Simulation summary

Cs4CdP2 (#166), temperature: 300; r2SCAN+rVV10; phonon thermal conductivity κ_ph in the direction where it is highest, from the Boltzmann equation with r2SCAN at 300 K 0.80 W m-1 K-1; worst-direction phonon thermal conductivity k_ph at 300 K (Boltzmann transport, r2SCAN) 0.62 W m-1 K-1; κ_L,max/κ_L,min at 300 K (r2SCAN, BTE) 1.30; direction-averaged phonon thermal conductivity of the isotopically pure crystal at 300 K from the Boltzmann transport equation with r2SCAN 0.74 W m-1 K-1; mean fractional phonon linewidth at T = 300 K from r²SCAN Boltzmann transport calculations 4.1 %; phonon mean-free-path at a normalised accumulated thermal conductivity of 0.5 at 300 K (Peierls–Boltzmann equation, r²SCAN) 12.7 nm
KCuO2 (#63), temperature: 300; r2SCAN; phonon thermal conductivity κ_ph in the direction where it is highest, from the Boltzmann equation with r2SCAN at 300 K 13.51 W m-1 K-1; lattice thermal conductivity along the least conductive direction at 300 K (r2SCAN) 1.93 W m-1 K-1; r2SCAN anisotropy ratio (max/min) of the lattice thermal conductivity κ_L at 300 K 7.0; direction-averaged phonon thermal conductivity of the isotopically pure crystal at 300 K from the Boltzmann transport equation with r2SCAN 6.35 W m-1 K-1; mean fractional phonon linewidth ⟨Γ/ω⟩ at T = 300 K from r²SCAN 2.6 %; off-diagonal share of the lattice thermal conductivity at 300 K from r2SCAN Boltzmann transport 4 %
LaGeSbO6 (#149), temperature: 300, grain: 20; r2SCAN; phonon thermal conductivity κ_ph in the direction where it is highest, from the Boltzmann equation with r2SCAN at 300 K 9.67 W m-1 K-1; direction-averaged phonon thermal conductivity of the isotopically pure crystal at 300 K from the Boltzmann transport equation with r2SCAN 8.91 W m-1 K-1; four-phonon (4ph) share of scattering among the phonons responsible for heat transport at 300 K from the Peierls–Boltzmann equation in r2SCAN 4 %; phonon mean-free-path at a normalised accumulated thermal conductivity of 0.5 at 300 K (Peierls–Boltzmann equation, r²SCAN) 28.6 nm
LiTm2PS2 (R3m), temperature: 300; r2SCAN; phonon thermal conductivity κ_ph in the direction where it is highest, from the Boltzmann equation with r2SCAN at 300 K 7.46 W m-1 K-1; direction-averaged phonon thermal conductivity of the isotopically pure crystal at 300 K from the Boltzmann transport equation with r2SCAN 5.61 W m-1 K-1; four-phonon (4ph) share of scattering among the phonons responsible for heat transport at 300 K from the Peierls–Boltzmann equation in r2SCAN 10 %; phonon mean-free-path at a normalised accumulated thermal conductivity of 0.5 at 300 K (Peierls–Boltzmann equation, r²SCAN) 34.8 nm
MgTi2O3 (#166), temperature: 300; r2SCAN; phonon thermal conductivity κ_ph in the direction where it is highest, from the Boltzmann equation with r2SCAN at 300 K 56.82 W m-1 K-1; worst-direction phonon thermal conductivity k_ph at 300 K (Boltzmann transport, r2SCAN) 34.70 W m-1 K-1; κ_L,max/κ_L,min at 300 K (r2SCAN, BTE) 1.64; direction-averaged phonon thermal conductivity of the isotopically pure crystal at 300 K from the Boltzmann transport equation with r2SCAN 59.83 W m-1 K-1; mean fractional phonon linewidth at T = 300 K from r²SCAN Boltzmann transport calculations 0.3 %; phonon mean-free-path at a normalised accumulated thermal conductivity of 0.5 at 300 K (Peierls–Boltzmann equation, r²SCAN) 38.9 nm
Tl2Cu2ZrS4 (#12), temperature: 300; r2SCAN; phonon thermal conductivity κ_ph in the direction where it is highest, from the Boltzmann equation with r2SCAN at 300 K 1.41 W m-1 K-1; worst-direction phonon thermal conductivity k_ph at 300 K (Boltzmann transport, r2SCAN) 0.44 W m-1 K-1; κ_L,max/κ_L,min at 300 K (r2SCAN, BTE) 3.19; direction-averaged phonon thermal conductivity of the isotopically pure crystal at 300 K from the Boltzmann transport equation with r2SCAN 0.88 W m-1 K-1; mean fractional phonon linewidth ⟨Γ/ω⟩ at T = 300 K from r²SCAN 5.6 %; relative coherence contribution to the lattice thermal conductivity at 300 K (r2SCAN) 21 %
LiHgGaF6 (#163), temperature: 300; r2SCAN; phonon thermal conductivity κ_ph in the direction where it is highest, from the Boltzmann equation with r2SCAN at 300 K 2.67 W m-1 K-1; worst-direction phonon thermal conductivity k_ph at 300 K (Boltzmann transport, r2SCAN) 2.48 W m-1 K-1; κ_L,max/κ_L,min at 300 K (r2SCAN, BTE) 1.08; direction-averaged phonon thermal conductivity of the isotopically pure crystal at 300 K from the Boltzmann transport equation with r2SCAN 2.55 W m-1 K-1; mean fractional phonon linewidth ⟨Γ/ω⟩ at T = 300 K from r²SCAN 5.4 %; relative coherence contribution to the lattice thermal conductivity at 300 K (r2SCAN) 19 %
ZnThN2 (#194), temperature: 300; r2SCAN; phonon thermal conductivity κ_ph in the direction where it is highest, from the Boltzmann equation with r2SCAN at 300 K 20.31 W m-1 K-1; worst-direction phonon thermal conductivity k_ph at 300 K (Boltzmann transport, r2SCAN) 19.43 W m-1 K-1; κ_L,max/κ_L,min at 300 K (r2SCAN, BTE) 1.05; direction-averaged phonon thermal conductivity of the isotopically pure crystal at 300 K from the Boltzmann transport equation with r2SCAN 20.12 W m-1 K-1; mean fractional phonon linewidth at T = 300 K from r²SCAN Boltzmann transport calculations 1.7 %; off-diagonal share of the lattice thermal conductivity at 300 K from r2SCAN Boltzmann transport 1 %
Cu4TiSe4 (#215), temperature: 300; r2SCAN; phonon thermal conductivity κ_ph in the direction where it is highest, from the Boltzmann equation with r2SCAN at 300 K 3.36 W m-1 K-1; direction-averaged phonon thermal conductivity of the isotopically pure crystal at 300 K from the Boltzmann transport equation with r2SCAN 3.37 W m-1 K-1; four-phonon (4ph) share of scattering among the phonons responsible for heat transport at 300 K from the Peierls–Boltzmann equation in r2SCAN 13 %; phonon mean-free-path at a normalised accumulated thermal conductivity of 0.5 at 300 K (Peierls–Boltzmann equation, r²SCAN) 108.3 nm; lattice thermal conductivity along the a axis at 300 K from the Boltzmann transport equation with r2SCAN 3.36 W m-1 K-1; b-axis lattice thermal conductivity at 300 K from the Boltzmann transport equation with r2SCAN 3.36 W m-1 K-1
Cs2MgSiO4 (#36), temperature: 300; r2SCAN; phonon thermal conductivity κ_ph in the direction where it is highest, from the Boltzmann equation with r2SCAN at 300 K 2.44 W m-1 K-1; direction-averaged phonon thermal conductivity of the isotopically pure crystal at 300 K from the Boltzmann transport equation with r2SCAN 1.62 W m-1 K-1; four-phonon (4ph) share of scattering among the phonons responsible for heat transport at 300 K from the Peierls–Boltzmann equation in r2SCAN 14 %; phonon mean-free-path at a normalised accumulated thermal conductivity of 0.5 at 300 K (Peierls–Boltzmann equation, r²SCAN) 4.5 nm
rhombohedral YOF (#166), temperature: 300, grain: 20; r2SCAN; phonon thermal conductivity κ_ph in the direction where it is highest, from the Boltzmann equation with r2SCAN at 300 K 8.45 W m-1 K-1; direction-averaged phonon thermal conductivity of the isotopically pure crystal at 300 K from the Boltzmann transport equation with r2SCAN 7.58 W m-1 K-1; four-phonon (4ph) share of scattering among the phonons responsible for heat transport at 300 K from the Peierls–Boltzmann equation in r2SCAN 5 %; phonon mean-free-path at a normalised accumulated thermal conductivity of 0.5 at 300 K (Peierls–Boltzmann equation, r²SCAN) 20.2 nm
Rb2LiPS4 (#15), temperature: 300; r2SCAN; phonon thermal conductivity κ_ph in the direction where it is highest, from the Boltzmann equation with r2SCAN at 300 K 0.72 W m-1 K-1; direction-averaged phonon thermal conductivity of the isotopically pure crystal at 300 K from the Boltzmann transport equation with r2SCAN 0.60 W m-1 K-1; four-phonon (4ph) share of scattering among the phonons responsible for heat transport at 300 K from the Peierls–Boltzmann equation in r2SCAN 20 %; phonon mean-free-path at a normalised accumulated thermal conductivity of 0.5 at 300 K (Peierls–Boltzmann equation, r²SCAN) 3.6 nm
RbZn2ScS4 (#164), temperature: 300; r2SCAN; phonon thermal conductivity κ_ph in the direction where it is highest, from the Boltzmann equation with r2SCAN at 300 K 7.09 W m-1 K-1; lattice thermal conductivity along the least conductive direction at 300 K (r2SCAN) 3.67 W m-1 K-1; r2SCAN anisotropy ratio (max/min) of the lattice thermal conductivity κ_L at 300 K 1.9; direction-averaged phonon thermal conductivity of the isotopically pure crystal at 300 K from the Boltzmann transport equation with r2SCAN 6.07 W m-1 K-1; mean fractional phonon linewidth ⟨Γ/ω⟩ at T = 300 K from r²SCAN 1.8 %; off-diagonal share of the lattice thermal conductivity at 300 K from r2SCAN Boltzmann transport 2 %
Rb3NaGe4 (#63), temperature: 300; r2SCAN; phonon thermal conductivity κ_ph in the direction where it is highest, from the Boltzmann equation with r2SCAN at 300 K 0.45 W m-1 K-1; worst-direction phonon thermal conductivity k_ph at 300 K (Boltzmann transport, r2SCAN) 0.30 W m-1 K-1; κ_L,max/κ_L,min at 300 K (r2SCAN, BTE) 1.52; direction-averaged phonon thermal conductivity of the isotopically pure crystal at 300 K from the Boltzmann transport equation with r2SCAN 0.36 W m-1 K-1; mean fractional phonon linewidth ⟨Γ/ω⟩ at T = 300 K from r²SCAN 6.0 %; relative coherence contribution to the lattice thermal conductivity at 300 K (r2SCAN) 36 %
SrBe2As2 (#164), temperature: 300, grain: 50; r2SCAN+rVV10; phonon thermal conductivity κ_ph in the direction where it is highest, from the Boltzmann equation with r2SCAN at 300 K 25.45 W m-1 K-1; direction-averaged phonon thermal conductivity of the isotopically pure crystal at 300 K from the Boltzmann transport equation with r2SCAN 22.22 W m-1 K-1; four-phonon (4ph) share of scattering among the phonons responsible for heat transport at 300 K from the Peierls–Boltzmann equation in r2SCAN 16 %; phonon mean-free-path at a normalised accumulated thermal conductivity of 0.5 at 300 K (Peierls–Boltzmann equation, r²SCAN) 51.7 nm; κ_L/κ_L,bulk for 50 nm grains at 300 K (r2SCAN+vdW) 48 %
Ga2UO6 (#162), temperature: 300; r2SCAN; phonon thermal conductivity κ_ph in the direction where it is highest, from the Boltzmann equation with r2SCAN at 300 K 14.29 W m-1 K-1; worst-direction phonon thermal conductivity k_ph at 300 K (Boltzmann transport, r2SCAN) 12.76 W m-1 K-1; κ_L,max/κ_L,min at 300 K (r2SCAN, BTE) 1.12; direction-averaged phonon thermal conductivity of the isotopically pure crystal at 300 K from the Boltzmann transport equation with r2SCAN 13.30 W m-1 K-1; mean fractional phonon linewidth at T = 300 K from r²SCAN Boltzmann transport calculations 2.0 %; off-diagonal share of the lattice thermal conductivity at 300 K from r2SCAN Boltzmann transport 4 %
NaCaBi (#62), temperature: 300; r2SCAN; phonon thermal conductivity κ_ph in the direction where it is highest, from the Boltzmann equation with r2SCAN at 300 K 1.82 W m-1 K-1; worst-direction phonon thermal conductivity k_ph at 300 K (Boltzmann transport, r2SCAN) 1.64 W m-1 K-1; κ_L,max/κ_L,min at 300 K (r2SCAN, BTE) 1.12; direction-averaged phonon thermal conductivity of the isotopically pure crystal at 300 K from the Boltzmann transport equation with r2SCAN 1.71 W m-1 K-1; mean fractional phonon linewidth at T = 300 K from r²SCAN Boltzmann transport calculations 2.4 %; phonon mean-free-path at a normalised accumulated thermal conductivity of 0.5 at 300 K (Peierls–Boltzmann equation, r²SCAN) 37.3 nm
ThNiPb (#216), temperature: 300; r2SCAN; phonon thermal conductivity κ_ph in the direction where it is highest, from the Boltzmann equation with r2SCAN at 300 K 10.08 W m-1 K-1; worst-direction phonon thermal conductivity k_ph at 300 K (Boltzmann transport, r2SCAN) 10.08 W m-1 K-1; κ_L,max/κ_L,min at 300 K (r2SCAN, BTE) 1.00; direction-averaged phonon thermal conductivity of the isotopically pure crystal at 300 K from the Boltzmann transport equation with r2SCAN 10.14 W m-1 K-1; mean fractional phonon linewidth at T = 300 K from r²SCAN Boltzmann transport calculations 0.9 %; phonon mean-free-path at a normalised accumulated thermal conductivity of 0.5 at 300 K (Peierls–Boltzmann equation, r²SCAN) 33.0 nm
Rb2WO4 (Fd-3m), temperature: 300; r2SCAN; phonon thermal conductivity κ_ph in the direction where it is highest, from the Boltzmann equation with r2SCAN at 300 K 1.00 W m-1 K-1; direction-averaged phonon thermal conductivity of the isotopically pure crystal at 300 K from the Boltzmann transport equation with r2SCAN 1.01 W m-1 K-1; four-phonon (4ph) share of scattering among the phonons responsible for heat transport at 300 K from the Peierls–Boltzmann equation in r2SCAN 25 %; phonon mean-free-path at a normalised accumulated thermal conductivity of 0.5 at 300 K (Peierls–Boltzmann equation, r²SCAN) 4.4 nm
Nd3TaO7 (Cmc21), temperature: 300; r2SCAN; phonon thermal conductivity κ_ph in the direction where it is highest, from the Boltzmann equation with r2SCAN at 300 K 3.17 W m-1 K-1; direction-averaged phonon thermal conductivity of the isotopically pure crystal at 300 K from the Boltzmann transport equation with r2SCAN 2.39 W m-1 K-1; four-phonon (4ph) share of scattering among the phonons responsible for heat transport at 300 K from the Peierls–Boltzmann equation in r2SCAN 16 %; phonon mean-free-path at a normalised accumulated thermal conductivity of 0.5 at 300 K (Peierls–Boltzmann equation, r²SCAN) 13.0 nm
MgCrO4 (#63), temperature: 300; r2SCAN; phonon thermal conductivity κ_ph in the direction where it is highest, from the Boltzmann equation with r2SCAN at 300 K 13.51 W m-1 K-1; lattice thermal conductivity along the least conductive direction at 300 K (r2SCAN) 7.41 W m-1 K-1; r2SCAN anisotropy ratio (max/min) of the lattice thermal conductivity κ_L at 300 K 1.8; direction-averaged phonon thermal conductivity of the isotopically pure crystal at 300 K from the Boltzmann transport equation with r2SCAN 9.80 W m-1 K-1; mean fractional phonon linewidth ⟨Γ/ω⟩ at T = 300 K from r²SCAN 1.5 %; off-diagonal share of the lattice thermal conductivity at 300 K from r2SCAN Boltzmann transport 3 %
KAcHf2O6 (Pmn21), temperature: 300; r2SCAN; phonon thermal conductivity κ_ph in the direction where it is highest, from the Boltzmann equation with r2SCAN at 300 K 2.42 W m-1 K-1; direction-averaged phonon thermal conductivity of the isotopically pure crystal at 300 K from the Boltzmann transport equation with r2SCAN 2.30 W m-1 K-1; four-phonon (4ph) share of scattering among the phonons responsible for heat transport at 300 K from the Peierls–Boltzmann equation in r2SCAN 11 %; phonon mean-free-path at a normalised accumulated thermal conductivity of 0.5 at 300 K (Peierls–Boltzmann equation, r²SCAN) 3.9 nm
Th2CO2 (P-3m1), temperature: 300; r2SCAN; phonon thermal conductivity κ_ph in the direction where it is highest, from the Boltzmann equation with r2SCAN at 300 K 6.70 W m-1 K-1; direction-averaged phonon thermal conductivity of the isotopically pure crystal at 300 K from the Boltzmann transport equation with r2SCAN 6.67 W m-1 K-1; four-phonon (4ph) share of scattering among the phonons responsible for heat transport at 300 K from the Peierls–Boltzmann equation in r2SCAN 11 %; phonon mean-free-path at a normalised accumulated thermal conductivity of 0.5 at 300 K (Peierls–Boltzmann equation, r²SCAN) 21.2 nm
Cu2AlBS4 (I-42m), temperature: 300; r2SCAN; phonon thermal conductivity κ_ph in the direction where it is highest, from the Boltzmann equation with r2SCAN at 300 K 9.64 W m-1 K-1; direction-averaged phonon thermal conductivity of the isotopically pure crystal at 300 K from the Boltzmann transport equation with r2SCAN 9.06 W m-1 K-1; four-phonon (4ph) share of scattering among the phonons responsible for heat transport at 300 K from the Peierls–Boltzmann equation in r2SCAN 10 %; phonon mean-free-path at a normalised accumulated thermal conductivity of 0.5 at 300 K (Peierls–Boltzmann equation, r²SCAN) 119.1 nm